Task: estimate the DFT-PBEsol result for neutral V_N (5-fold site) in ScZr6N8 in Fm-3m (30-atom supercell, referenced to the pure elements).
Answer: defect formation energy 3.40 eV